Formula & Case & Theory & Remark & Integrated IR absorption intensity per cell, polarised along the surface normal [km/mol] \\
\hline
amorphous SiO₂ with a surface OH density of 4.1 nm⁻² & band of the skeletal bend at CH bonded to two C (mixed with the skeletal bend at C bonded to two C and Si; the 3rd highest in wavenumber of 3 such; one mode per cell) at the reacting site after the step O-H* + SiPh(OMe)3 → O-SiPh(OMe)2* + MeOH, in-plane cell area of 1.5 nm² & r²SCAN+rVV10 & not checked against measurements; one small patch, and a learned potential made the glass; the product may have lower forms & 0.5 \\
Si(100)-(2×1), with one H on each dimer atom & band of the Si-H stretch of SiH bonded to three Si (5 modes per cell) at the reacting site before the step Si-H* + MoCl5 → Si-MoCl4* + HCl, 1.2 nm² cell & PBEsol & not checked against measurements & 68 \\